DFT results

| Formula | Case | Functional | Remark | Interlayer slip barrier [meV per unit cell] | Activation energy per unit area for layer sliding [meV/Å^2] |
|---|---|---|---|---|---|
| AbBcA BaCcB to AbBcA CbAaC sliding transition in a bilayer of α-In₂Se₃-type Al₂Te₃ with the fourfold sides outward | atomic planes listed from the bottom, A/B/C for anions and a/b/c for cations | r2SCAN+rVV10 | not checked against measurements; a change to the β form may be easier than sliding | 18.53 | 1.282 |